Simulation summary

We ran MS-PBEl on WMo3TiC5 (space group Amm2) and found that its density of states within about 0.2 eV of the Fermi energy is 0.452 states/eV per atom.